| crystal | space group | functional | result |
|---|---|---|---|
| Ba₆Br₃PSe₂ | C2/m, #12 | r2SCAN+rVV10 | C_abs/V of a small sphere in water (400–700 nm) 5.7 μm²/μm³; C_abs/V of a small sphere in water (700–1350 nm) 28 μm²/μm³ |
| Eu₃MgO₉Ta₂ | P3̄m1, #164 | r²SCAN | magnetic moment 1.4 Bohr magnetons per atom |
| BiBr₆SnTl | P4₂nm, #102 | r2SCAN+rVV10 | electric field gradient (EFG) V_zz at tin nuclei -2.24 ×10²¹ V/m²; Sn quadrupolar asymmetry parameter η_Q 0.76 |
| Ga₂LaRu₂Y | P3̄m1, #164 | r²SCAN | magnitude of C_Q(Ga) 57.4 MHz; highest Ga NQR frequency 28.7 MHz |